Calculated properties

Calculations on SiH2SiH2(ad) → 2 SiH2(ad) on RuSi(110) (CsCl type, Ru/Si-terminated) with harmonic transition-state theory on optB88-vdW//rev-vdW-DF2 (remark: the same calculation in rev-vdW-DF2 missed its lab check on barriers; a bond is so stretched that an adsorbate may be little more than its pieces) yield a 200 °C forward rate constant, log10(k/s⁻¹) of 3.7, a 300 °C forward rate constant, log10(k/s⁻¹) of 5.2 and a 400 °C forward rate constant, log10(k/s⁻¹) of 6.3.
With ωB97M-V//ωB97X-D3(BJ), we obtain for the gas-phase dissociative ionization e⁻ + Si(OMe)3(OiPr) → Si(OMe)3⁺ + OiPr + 2 e⁻ (remark: not checked against measurements) a minimum energy thermochemically required for the reaction at 0 K of 11.42 eV.
Calculations on a top Sc atom (originally bonded to 5 F) carrying 2 NMe2 (the surface has 2 F fewer) on five-coordinate site of ScF3(100) (periodic surface cell, 1.62 nm² in area) with r²SCAN+rVV10 (remark: a state may be metastable) yield an atomic charge of Sc from Bader analysis of 2.19 e, a net Bader charge of all ligands of -1.20 e, a Δz of the Sc atom (positive outward) of 0.10 Å, a smallest bond length linking the scandium atom to the surface of 2.02 Å and a number of unbroken bonds between the Sc atom and the surface of 4.
With r²SCAN+rVV10, we obtain for the reaction O-Sn(NMe2)3* + NH3 → O-Sn(NH2)(NMe2)2* + HNMe2 (co-reactant's ligand exchange; following O-H* + Sn(NMe2)4 → O-Sn(NMe2)3* + HNMe2; the grafted Sn is bonded to one O of the surface) on SiO2(101) surface (α-cristobalite) bearing 4.9 OH/nm² as single silanols (slab model with a 1.63 nm² lateral cell) a Bader atomic charge Q(O) of the reacting atom in the transition-state structure of -1.54 e and a Bader atomic charge Q(Sn) of the reacting atom in the transition-state structure of 2.27 e.
Calculations on an Cu atom dissolved interstitially in amorphous Ge2As3Se5 (averaged over the lowest-energy site in each cell) with r²SCAN+rVV10 on r²SCAN geometries (remark: not checked against measurements; a learned potential made the glass; the guest binds to a flaw of the glass in some cells; charge or spin leaves the guest in some cells; inside a band) yield a (+2/+1) double donor level above the valence band of -0.27 eV.
Calculations on Si on Hf's site next to interstitial O in HfZrO4 (space group Pc) (polar orthorhombic phase, Hf and Zr in alternate (001) planes, charge 0, atom: Si with 6 O at 1.74 to 1.89 Å, part of the defect) with PBEsol ΔSCF on r²SCAN geometries (remark: such values missed their lab check; the frozen core may make Si's shifts 10 to 20% too large) yield a Si 2p XPS chemical shift vs. Si on the Hf site (q = 0) of -0.18 eV.
Calculations on interstitial H in amorphous In-Zn oxide (In:Zn = 1:2) with HSE06 (relaxed in HSE06) + transition-state theory with r²SCAN prefactors (remark: a learned potential made the glass; the activation energy is too high, to judge by measurements) yield a sample-to-sample spread (σ) of the diffusion activation energy Ea, q = +1, over 100–400 °C of 0.12 eV.
Calculations on the reaction RhF* + H* → Rh* + HF* on Si-terminated MnP-type RhSi(011) (axes b < a < c) with harmonic transition-state theory on r²SCAN+rVV10//rev-vdW-DF2 (remark: the same calculation in rev-vdW-DF2 missed its lab check on barriers; a bond is so stretched that an adsorbate may be little more than its pieces; the saddle is only one stage's, and another may be higher; the barrier may be far too high, as the path may not begin at the reactant's lowest pose; the path may not begin at the reactant's pose; DFT didn't follow the whole path) yield a log₁₀(k1/s⁻¹), forward step, per site with θ = 1 for each adsorbed reactant, T = 200 °C of 1.4, a log₁₀(k1/s⁻¹), forward step, per site with θ = 1 for each adsorbed reactant, T = 300 °C of 3.4 and a log₁₀(k1/s⁻¹), forward step, per site with θ = 1 for each adsorbed reactant, T = 400 °C of 4.8.
With ωB97M-V//ωB97X-D3(BJ), we obtain for the gas-phase DI process e⁻ + SiF3(NH3) → 2e⁻ + SiF3⁺ + NH3 (remark: not checked against measurements) a minimum energy thermochemically required for the reaction at 0 K of 9.46 eV.
Calculations on the gas-phase reaction CH3CHO → CH3 + HCO with a collision-limit estimate on PBE0-D3(BJ) with Lindemann falloff (remark: not checked against measurements) yield a log10 of an upper bound on the rate constant in s⁻¹ at 300 °C, in 100 Pa of N2 of -15.8.
With rev-vdW-DF2 with HSE06 band edges, we obtain for the point defect Ir_{Zn} in wurtzite ZnO (using elemental reference phases for the atomic chemical potentials) (remark: not checked against measurements) an E_form (EF at midgap) of 4.34 eV and a lowest-formation-energy charge state at midgap of 2 e.
With HSE06 on r²SCAN geometries, we obtain for an extra Tl atom in organosilicate glass (SiCOH) with CH2 as a quarter of its bridges (mean over cells' lowest sites) (remark: not checked against measurements; the glass is a bond-switching model) a (+1/0) donor level above the valence band of 4.41 eV.
With B2GP-PLYP-D3(BJ)//ωB97X-D3(BJ), we obtain for the gas-phase ion-pair formation e⁻ + MoCl3(NEtMe) → MoCl3⁻ + NEtMe⁺ (rearranged) + e⁻ (remark: not checked against measurements) a minimum energy thermochemically required for the reaction at 0 K of 5.90 eV.
With HSE06 on r²SCAN geometries, we obtain for an In atom (bonded to 5 O; 2.49 Å from the defect) at interstitial H (charge -1; as H on metal; nearest metals Ga at 1.8 Å, In at 2.0 Å, Zn at 2.4 Å, In at 2.5 Å and Ga at 2.8 Å) in amorphous In-Ga-Zn oxide (In:Ga:Zn = 3:2:1) (remark: such values missed their lab check, which had only other elements; a learned potential made the glass; usually not the lowest form at this charge; includes a lasting rearrangement of the glass) a QCC C_Q for In-115 of 152 MHz.
With r²SCAN+rVV10, we obtain for monoclinic (P21/c) HfO2 with Sr on 6.25% of the cation sites and compensating vacancies on 3.12% of the O sites, with the dopants filling adjacent cation planes in turn, normal to the polar phase's c axis (stress-free, Hf30Sr2O62 cell) a mean static k value at fixed strain of 17.1, a lowest principal static κ at fixed strain of 14.7, a second-largest principal static permittivity at constant strain of 17.5 and a highest principal static k value at fixed strain of 19.0.
Calculations on Cl substituting for one Ru atom 2.3 Å beneath the stepped Ru(10-15) surface with rev-vdW-DF2 (remark: this method missed its lab check on pure metals; metastable, as the impurity lies over 1 eV lower away from the site) yield an E_f(Cl_Ru) vs. HCl(g) − 0.5 H2(g) and solid Ru of 4.04 eV and a segregation energy E_seg with respect to the same type of site at a depth of 3.9 Å (negative if this site is favoured) of -0.14 eV.
With rev-vdW-DF2 on r²SCAN+rVV10 geometries, we obtain for one NH3 molecule in carbon-doped oxide (SiCOH) with one CH3 for every three Si (amorphous Si30C10O55H30 model) (single-cell bottleneck, center-to-nearest-atom distance 2.13 Å in the pristine glass, closest approach 1.85 Å between H and O) (remark: not checked against measurements; the glass is a bond-switching model; what the saddle joins is unconfirmed; a lower path may be missing; the top is approximate, as no saddle converged) a percolation barrier for permeation through the glass, measured from the free gas of 0.23 eV and a diffusion barrier (highest point on the lowest-barrier path through the glass, relative to the lowest-energy site) of 0.65 eV.
With r²SCAN+rVV10//rev-vdW-DF2, we obtain for a cyclo[CH2CH2CH2CH2CH2] adsorbate on PtSi(011) with Si termination (axes b < a < c) (remark: the same calculation in rev-vdW-DF2 missed its lab check on binding energies) a Gibbs free energy change on adsorption (harmonic) at 200 °C and 10 Pa of 0.67 eV, a Gibbs free energy change on adsorption (harmonic) at 300 °C and 10 Pa of 0.90 eV and a Gibbs free energy change on adsorption (harmonic) at 400 °C and 10 Pa of 1.13 eV.
Calculations on the etch step (*N)2SiF2 + HF(g) → (*N)SiF3 + *NH (HF breaking the Si-N back bond; once the site has reacted with 1 HF) on a-Si3N4 (4.3 F nm⁻², 4.3 NH nm⁻²) (reacting Si: initial d(Si-F) = 1.58, 1.58 Å, d(Si-N) = 1.72, 1.74 Å, 1.72 Å bond broken, 1.16 nm² supercell) with HSE06-D3(BJ)//r²SCAN+rVV10 (remark: not checked against measurements; its edge-sharing tetrahedra may be unusually reactive; one patch of a glass that a learned potential made; one site of one small amorphous model; the surface is metastable, as it has a lower form) yield an energy of the product state with respect to the non-interacting reactants of -0.93 eV.
Calculations on the reconstructed hydroxylated (0001) surface of hexagonal La2O3 with 7.5 of its OH groups per nm² replaced by chlorine (periodic surface cell, 1.20 nm² in area) with r²SCAN+rVV10 (remark: a rebuilt layer, which a real surface needn't reach; from a provisional projection) yield a bond-averaged Cl-La ICOHP for added Cl atoms with La coordination number 3 of -2.47 eV and an average covalent bond order ICOBI between Cl and La for newly added Cl bonded to 3 La of 0.38.
With DFT-LDA, we obtain for rocksalt AlN co-doped with 8.33% Be on the cation sublattice and 8.33% O on the anion sublattice (unstressed, disorder represented by a single Al44Be4N44O4 quasirandom cell) (remark: the same calculation in r2SCAN+rVV10 missed its lab check) a relative energy (wurtzite phase = 0) of 202.4 meV per formula unit.
With RPBE ΔSCF on r²SCAN+rVV10 geometries, we obtain for a surface Ir atom (bonded to 9 Ir, and to F of the adsorbate; 1.2 Å below the adsorbate-free surface's top heavy atom; one of 3 alike) beside reacted ClF3 (split into Cl (on Ir) and 3 × F (on Ir)) on O-covered Ir(111) (0.25 ML, fcc sites, 2×2) (adsorbate coverage of 0.98 per nm²) (remark: its lab check passed, but had no case like this; other products may be lower) a BE(Ir 4f7/2) relative to the Fermi edge with single-line experimental calibration of 60.81 eV and an Ir 4f7/2 binding energy shift relative to the substrate peak of 0.01 eV.
Calculations on the gas-phase reaction RuO3 → RuO2 + O with ωB97M(2)//PBE0-D3(BJ) (remark: not checked against measurements) yield a bond dissociation energy at 298 K (as an enthalpy) of 447.0 kJ mol⁻¹.
Calculations on the point defect O_{C} in diamond (C) (charge -1, spin 1/2, about Cs symmetry, nucleus: C with 4 C at 1.53 to 1.55 Å, 2.32 Å from the atom with the most spin, mean of 2 alike) with r²SCAN on HSE06 geometries (remark: in a test radical the isotropic part was over 25% off the all-electron value) yield a ¹³C isotropic hyperfine parameter a_iso of 42.6 MHz and a ¹³C anisotropic hyperfine parameter b (A∥ = a + 2b) of 3.77 MHz.
With r²SCAN ΔSCF on r²SCAN+rVV10 geometries, we obtain for a Cl atom (in Cl3Ti; bonded to Ti, and to Rh of the surface; one of 2 alike) of the adsorbed product of the step TiCl4 → TiCl3* + Cl* on uncovered (111) face of rhodium (adsorbate coverage of 1.01 per nm²) (remark: its lab check passed, but had no case like this; the product may have lower forms) a BE(Cl 2p3/2) relative to the Fermi edge with single-line experimental calibration of 198.58 eV.
With RPBE on rescaled r²SCAN geometries, we obtain for a freestanding 1.23 nm (111) film of cubic CoSi2 (space group Fm-3m, no. 225) (12-atomic-layer slab, both surfaces Si-terminated, unrelaxed spacing of 0.77 Å to the subsurface Co layer, ordered O adlayer (8.2 atoms/nm²) on the top surface, T = 300 K, transport along [10-1]) (remark: not checked against measurements) a Sharvin conductance per unit width with EF shifted by -0.2 eV of 12.3 G₀/nm, a Sharvin conductance per unit width with EF shifted by -0.1 eV of 12.1 G₀/nm, a Sharvin conductance per unit width with EF shifted by +0.1 eV of 11.7 G₀/nm and a Sharvin conductance per unit width with EF shifted by +0.2 eV of 10.7 G₀/nm.
With transition-state theory with Eckart tunneling on PBE0-D3(BJ)//ωB97X-D3(BJ), we obtain for the gas-phase reaction HfCl4 + Si(CH3)(OSiH3)3 → Hf(CH3)Cl3 + SiCl(OSiH3)3 (second reactant: a molecular model of a methyl; surface modeled: a low-k organosilicate) (remark: not checked against measurements; another of the model's groups binds in the highest saddle, which may lie too low) a log10 k at 100 °C (high-pressure limit, k in cm³ molecule⁻¹ s⁻¹) of -34.8, a log10 k at 200 °C (high-pressure limit, k in cm³ molecule⁻¹ s⁻¹) of -30.9, a log10 k at 300 °C (high-pressure limit, k in cm³ molecule⁻¹ s⁻¹) of -28.3 and a log10 k at 400 °C (high-pressure limit, k in cm³ molecule⁻¹ s⁻¹) of -26.4.
With rev-vdW-DF2//r²SCAN+rVV10, we obtain for the reaction MoO2Cl2 → MoO2Cl* + Cl* at a full inhibitor layer of hexafluoroacetylacetone (enol) (bound by Hhfac → C5HO2F6* + ½ H2; 2.6 per nm²) on clean (110) facet of Mo (1.54 nm² of surface per supercell) (remark: not checked against measurements; the top may be a constrained point on the way into the layer) an ETS − E(separated reactants) of 1.91 eV.
Calculations on Ge-H bond cleavage in GeH(SiH3)(OH)-H (a cluster model of SiGe) by F⁻ in aqueous solution (3 extra explicit H2O, [etchant] = 1 M, associative pathway) with ωB97M-V/SMD//B3LYP-D4 (remark: this method missed its lab check; no saddle was found, so a constrained structure stands in for it) yield an Eel(TS1, Ge-F formation) − Eel(separated reactants) of -1.7 kJ mol⁻¹ and a ΔE(TS2, Ge–H cleavage) relative to separated reactants of 91.9 kJ mol⁻¹.
Calculations on the gas-phase dissociative ionization e⁻ + W(O)H → WO + H⁺ + 2 e⁻ with B2GP-PLYP-D3(BJ)//ωB97X-D3(BJ) (remark: not checked against measurements; a ground state's spin is unsure) yield a minimum energy thermochemically required for the reaction at 0 K of 16.17 eV.
With rev-vdW-DF2//r²SCAN+rVV10, we obtain for the reaction AlCl3(CO)* + CO(g) → AlCl3(CO)2* at a top Al atom (originally bonded to 3 O) on bare a-Al2O3 (periodic surface cell, 1.11 nm² in area) (remark: not checked against measurements; a state may be metastable; one patch of a glass that a learned potential made) a reaction energy for uptake of the ligand of -0.02 eV.
With transition-state theory on r²SCAN+rVV10, we obtain for the reaction Si2H6 → SiH2(SiH3)* + H* (opening one of the surface's Si-Si bonds) on H/Si(100)-(2×1) at one H per dimer atom (1.18 nm² slab cell, gas phase at 10 Pa) (remark: this method missed its lab check on sticking probabilities; with estimated vibrations) a log10 of the frequency factor for reaction of the adsorbed molecule in s⁻¹ at 250 °C of 12.9 and a log10 k_fwd (k_fwd in s⁻¹, adsorbed reactant) at 250 °C of -8.9.